Calculated properties

Task: estimate the r2SCAN meta-GGA result for N on Se's site next to O on Se's site in 2H-WSe2 (space group P63/mmc) (2H polytype, at the measured lattice, charge -1, C3v symmetry, atom: the defect's N, with 3 W and 1 O as neighbours).
Answer: on-site force constant (stiffest axis, with all other atoms held) 20.5 eV/Å², on-site force constant (middle axis, with all other atoms held) 15.4 eV/Å² and on-site force constant (softest axis, with all other atoms held) 15.2 eV/Å²

Q: What does r2SCAN meta-GGA give for a Si–Mn defect pair (Si_Ga–Mn_Ga) in α-GaN (charge +1, Cs symmetry, atom: the defect's Si, with 4 N as neighbours)?
A: The on-site force constant (stiffest axis, with all other atoms held) is 31.0 eV/Å², the on-site force constant (middle axis, with all other atoms held) is 30.2 eV/Å² and the on-site force constant (softest axis, with all other atoms held) is 29.0 eV/Å².

Task: estimate the r2SCAN meta-GGA result for a Li–Ga defect pair (Li_i–Ga_Si) in c-Si (charge 0, C3v symmetry, atom: the defect's Li, with 1 Ga and 9 Si as neighbours).
Answer: on-site force constant (stiffest axis, with all other atoms held) 4.47 eV/Å², on-site force constant (middle axis, with all other atoms held) 3.70 eV/Å² and on-site force constant (softest axis, with all other atoms held) 3.68 eV/Å²

Q: What does r2SCAN meta-GGA give for a Ca–B defect pair (Ca_Al–B_Al) in wurtzite AlN (space group #186) (charge 0, Cs symmetry, atom: the defect's B, with 3 N as neighbours)?
A: The on-site force constant (stiffest axis, with all other atoms held) is 36.5 eV/Å², the on-site force constant (middle axis, with all other atoms held) is 24.6 eV/Å² and the on-site force constant (softest axis, with all other atoms held) is 17.0 eV/Å².

Q: What does r2SCAN meta-GGA give for a C–C defect pair (C_Si–C_Si) in 3C-CSi (3C polytype, charge +2, Cs symmetry, atom: the defect's C with the shorter distance to its nearest C, with 3 C as neighbours) (remark: the structure may be metastable in r2SCAN)?
A: The on-site force constant (stiffest axis, with all other atoms held) is 35.3 eV/Å², the on-site force constant (middle axis, with all other atoms held) is 24.4 eV/Å² and the on-site force constant (softest axis, with all other atoms held) is 9.21 eV/Å².

Task: estimate the r2SCAN meta-GGA result for a vacancy–N defect pair (v_P–N_P) in zinc-blende InP (space group #216) (charge +1, C1 symmetry, atom: the defect's N, with 4 In as neighbours) (remark: the structure may be metastable in r2SCAN).
Answer: on-site force constant (stiffest axis, with all other atoms held) 11.6 eV/Å², on-site force constant (middle axis, with all other atoms held) 8.84 eV/Å² and on-site force constant (softest axis, with all other atoms held) 7.67 eV/Å²

Task: estimate the r2SCAN meta-GGA result for C on O's site next to C on O's site in HfO2 (space group Pca21) (charge +2, at a 4-fold site of O, C1 symmetry, atom: one of the defect's two C, with 1 C and 3 Hf as neighbours).
Answer: on-site force constant (stiffest axis, with all other atoms held) 78.2 eV/Å², on-site force constant (middle axis, with all other atoms held) 14.1 eV/Å² and on-site force constant (softest axis, with all other atoms held) 4.82 eV/Å²

Q: What does r2SCAN meta-GGA give for a substitutional P impurity at the O site (P_O) in beta-Ga2O3 (charge -1, at a 3-fold site of O, Cs symmetry, atom: the defect's P, with 5 Ga as neighbours)?
A: The on-site force constant (stiffest axis, with all other atoms held) is 25.8 eV/Å², the on-site force constant (middle axis, with all other atoms held) is 15.8 eV/Å² and the on-site force constant (softest axis, with all other atoms held) is 14.0 eV/Å².